{"formula": "Nb3V4Sn2", "sg": "#164", "xc": "DFT (PBEsol)", "electronic DOS in a window of about ±0.2 eV centered on the Fermi energy [states/eV per atom]": 1.115, "shear modulus (VRH average) [GPa]": 57.37, "Young's modulus E in the Hill approximation [GPa]": 155.1, "second-order elastic constant C11 [GPa]": 254.7, "second-order elastic constant C12 [GPa]": 154.4, "second-order elastic constant C13 [GPa]": 111.8}